DFT results

r2SCANh predicts that ZrMgO3 (R-3) has a calculated band gap Eg of 5.99 eV.

HISS predicts that Al3In4As2Sb5 (R3m) has a calculated band gap Eg of 0.47 eV.

SCAN0 gives InScY2N4 (P4mm) (+2% (001) biaxial strain) a calculated band gap Eg of 2.48 eV.

LAK gives Sc6WO12 (R-3) (+3.6% shear strain between [1-100] and [0001]) a calculated band gap Eg of 3.89 eV.